DFT results

## ordered In0.75Ga0.25Te0.5Se0.25S0.25 (space group Cm), [001]–[010] shear strain: +4.5%
rVV10 results
remark: without LO-TO splitting
highest Γ-point phonon frequency: 260 cm^-1

## Al2 Co3 In1 (space group P4/mmm)
WC results
DOS near EF (about ±0.2 eV): 0.497 states/eV per atom